## interstitial hydrogen close to the interface between Al2O3 and Al0.25Ga0.75N(0001), 5.0 Å into the Al0.25Ga0.75N from interface 2, the N face, (000-1), of Al0.25Ga0.75N against Al2O3, bonded to 1 Ga + 1 N at charge +1, bonded to 1 Al + 2 Ga at charge -1
TASK results
remark: one site in one model; the same calculation in HSE06 missed its lab check
Fermi level position above the Al0.25Ga0.75N VBM where the stable charge state changes between +1 and -1: 2.43 eV

## N vacancy near the interface of a Si3N4 layer on the polar faces of Al0.25Ga0.75N, 1.2 Å into the amorphous Si3N4 from interface 1, the metal face, (0001), of Al0.25Ga0.75N against Si3N4, at a site bonded to 1 Ga + 2 Si
TASK results
remark: one site in one model; the glass itself may hold the carrier; the same calculation in HSE06 missed its lab check
Fermi level position above the Al0.25Ga0.75N VBM where the stable charge state changes between 0 and -1: 2.73 eV

## N dangling bond (backed by three Ga) near the interface of SiO2 on the polar faces of Al0.25Ga0.75N, 1.1 Å deep in Al0.25Ga0.75N, interface 2, N-face (000-1) Al0.25Ga0.75N/SiO2
TASK results
remark: one site in one model; the same calculation in HSE06 failed its lab check on Si and SiC
Fermi level position above the Al0.25Ga0.75N VBM where the stable charge state changes between 0 and -1: 1.55 eV